Task: estimate the r²SCAN ΔSCF on r²SCAN+rVV10 geometries result for a surface Hf atom (bonded to 6 O, and to N of the adsorbate; 1.0 Å below the adsorbate-free surface's top heavy atom; one of 3 alike) beside the adsorbed product of the step Hf(NEtMe)4 → Hf(NEtMe)3* + NEtMe* on pristine monoclinic HfO2(-111) (adsorbate coverage of 0.76 per nm²) (remark: its lab check passed, but had no case like this; its calibration, in a metal, may not carry over; the product may have lower forms; less sure for a transition metal in a compound).
Answer: Hf 4f7/2 core ionization energy (relative to the vacuum level of the surface with no adsorbate, calibrated using one experimental peak) 21.55 eV